According to rVV10+U+SOC, CeO4Sn [P4/mmm] (ε_biax = -1.5% in the (001) plane) has an atomic volume of 12.6 Å³/atom.
At the GGA-PBEsol level, AlGaHf4N2 [P-6m2] shows an electrical resistivity at 300 K of 22.3 μΩ cm.
According to GGA-PBEsol, LaNiTi2 [P4/mmm] has an enthalpy of formation of 0.01 eV per atom.
According to HSE06 hybrid DFT, TeO3 [P6322] has a calculated direct band gap of 2.074 eV.
At the GGA-PBEsol level, ordered In0.6Ga0.4Sb [R3m] shows a wavenumber of the lowest-lying optical phonon at the Brillouin zone centre (negative if imaginary) of 25.93 cm^-1.
At the TASK level, Al3AsGa2P4 [Imm2] (ε_biax = -2.4% in the (010) plane) shows a calculated direct band gap of 2.019 eV.
According to PET-OMat-S (machine-learned potential), Co3Fe2MnSi6 [C2/m] has a transverse sound velocity vt of the polycrystalline aggregate of 3.430 km/s and a Debye temperature from elastic wave velocities of 521.0 K.
According to optB88-vdW, ordered Zr0.25Ti0.75S2 [R-3m] has a wavenumber of the lowest-lying optical phonon at the Brillouin zone centre (negative if imaginary) of -91.89 cm^-1.